DFT results

transition-state theory on ωB97M-V//r²SCAN+rVV10 gives HfCl4 adsorbed on a full inhibitor layer of methanethiol (bound by MeSH + OH* → CH3S* + H2O; 3.3 per nm²) on amorphous HfO2 surface with an OH density of 6.7 nm⁻² (1.19 nm² supercell) (remark: not checked against measurements; one patch of a glass that a learned potential made; with estimated vibrations) an Arrhenius E_des for intact molecular desorption at 250 °C of 1.69 eV, a common logarithm of k_des in s⁻¹ for the molecularly adsorbed species leaving intact at 150 °C of -2.4, a common logarithm of k_des in s⁻¹ for the molecularly adsorbed species leaving intact at 250 °C of 1.4 and a common logarithm of k_des in s⁻¹ for the molecularly adsorbed species leaving intact at 350 °C of 4.0.